Computed values

* tetragonal Zn2OS (space group No. 122): HSE06 with spin-orbit coupling where it matters, averaged at 300 K, over all directions mean hole mass in HSE06 1.32 mₑ
* AgInSnS4 (space group P4122), carriers: both: HSE06 with spin-orbit coupling where it matters, averaged at 300 K, over all directions mean hole mass in HSE06 0.90 mₑ
* orthorhombic Zn2BeO3 (space group No. 36): HSE06 with spin-orbit coupling where it matters, averaged at 300 K, over all directions mean hole mass in HSE06 1.90 mₑ
* tetragonal LiBeP (space group No. 129): HSE06 with spin-orbit coupling where it matters, averaged at 300 K, over all directions mean hole mass in HSE06 0.394 mₑ
* sphalerite ZnTe, carriers: holes: HSE06 with spin-orbit coupling where it matters, averaged at 300 K mean hole mass in HSE06 0.47 mₑ [experiment: hole mass 0.6 m_e (zinc blende, single value)]
* monoclinic Ba2AuTaO6 (space group No. 11): HSE06 with spin-orbit coupling where it matters, averaged at 300 K, over all directions mean hole mass in HSE06 2.00 mₑ
* cubic SnN2 (space group No. 205): HSE06 with spin-orbit coupling where it matters, averaged at 300 K mean hole mass in HSE06 0.59 mₑ
* Sr2CdSbP (space group Cmc21), carriers: holes: HSE06 with spin-orbit coupling where it matters, averaged at 300 K, over all directions mean hole mass in HSE06 0.485 mₑ
* tetragonal In2GeS (space group No. 122): HSE06 with spin-orbit coupling where it matters, averaged at 300 K, over all directions mean hole mass in HSE06 1.18 mₑ
* orthorhombic BaTi4O9 (space group No. 59): HSE06 with spin-orbit coupling where it matters, averaged at 300 K, over all directions mean hole mass in HSE06 5.35 mₑ
* tetragonal BaSn2P2 (space group No. 105), carriers: holes: HSE06 with spin-orbit coupling where it matters, averaged at 300 K mean hole mass in HSE06 0.62 mₑ
* orthorhombic CaCd3O4 (space group No. 65): HSE06 with spin-orbit coupling where it matters, averaged at 300 K, over all directions mean hole mass in HSE06 0.84 mₑ
* cubic PtSnSe (space group No. 198), carriers: holes: HSE06 with spin-orbit coupling where it matters, averaged at 300 K, over all directions mean hole mass in HSE06 0.30 mₑ
* Ca3Al2P4 (space group C2/c): HSE06 with spin-orbit coupling where it matters, averaged at 300 K, over all directions mean hole mass in HSE06 0.41 mₑ
* AlN (space group F-43m), carriers: holes: HSE06 with spin-orbit coupling where it matters, averaged at 300 K, over all directions mean hole mass in HSE06 1.39 mₑ
* triclinic Sb8Se3S9 (space group No. 2): HSE06 with spin-orbit coupling where it matters, averaged at 300 K, over all directions mean hole mass in HSE06 0.98 mₑ
* rhombohedral GeAs2S6 (space group No. 146): HSE06 with spin-orbit coupling where it matters, averaged at 300 K, over all directions mean hole mass in HSE06 1.62 mₑ
* orthorhombic Ta2AsS10 (space group No. 18): HSE06 with spin-orbit coupling where it matters, averaged at 300 K mean hole mass in HSE06 3.07 mₑ
* monoclinic SrCoRuO5 (space group No. 15): HSE06 with spin-orbit coupling where it matters, averaged at 300 K, over all directions (remark: without spin-orbit coupling) mean hole mass in HSE06 2.16 mₑ
* rhombohedral GeP2S6 (space group No. 146): HSE06 with spin-orbit coupling where it matters, averaged at 300 K, over all directions mean hole mass in HSE06 1.84 mₑ
* rhombohedral AgRhS2 (space group No. 160): HSE06 with spin-orbit coupling where it matters, averaged at 300 K, over all directions mean hole mass in HSE06 0.90 mₑ
* Ag2O3 (space group Fdd2): HSE06 with spin-orbit coupling where it matters, averaged at 300 K, over all directions mean hole mass in HSE06 2.04 mₑ
* zinc-blende BAs: HSE06 with spin-orbit coupling where it matters, averaged at 300 K, over all directions mean hole mass in HSE06 0.33 mₑ
* trigonal Tl2SnAs2Se6 (space group No. 147): HSE06 with spin-orbit coupling where it matters, averaged at 300 K mean hole mass in HSE06 0.75 mₑ
* In2TeS4 (space group I4/m): HSE06 with spin-orbit coupling where it matters, averaged at 300 K, over all directions mean hole mass in HSE06 2.81 mₑ
* orthorhombic C4N6 (space group No. 64): HSE06 with spin-orbit coupling where it matters, averaged at 300 K mean hole mass in HSE06 4.32 mₑ
* kiddcreekite (Cu6SnWS8): HSE06 with spin-orbit coupling where it matters, averaged at 300 K, over all directions mean hole mass in HSE06 1.13 mₑ
* CaCdO2 (space group R-3m): HSE06 with spin-orbit coupling where it matters, averaged at 300 K, over all directions mean hole mass in HSE06 1.00 mₑ
* Sb4Te3Se3 (space group Cm): HSE06 with spin-orbit coupling where it matters, averaged at 300 K, over all directions mean hole mass in HSE06 0.15 mₑ
* hexagonal InGaS3 (space group No. 169): HSE06 with spin-orbit coupling where it matters, averaged at 300 K, over all directions mean hole mass in HSE06 3.10 mₑ
* orthorhombic HgSnS3 (space group No. 20): HSE06 with spin-orbit coupling where it matters, averaged at 300 K, over all directions mean hole mass in HSE06 1.24 mₑ
* monoclinic PbTi3O7 (space group No. 11): HSE06 with spin-orbit coupling where it matters, averaged at 300 K, over all directions mean hole mass in HSE06 1.91 mₑ